Computed values

r2SCAN shifted to the HSE06 gap run on BiCm3O3 in C2/m finished: computed absorption onset energy minus bandgap = 0.26 eV, direct absorption onset at α = 10 μm⁻¹ = 1.85 eV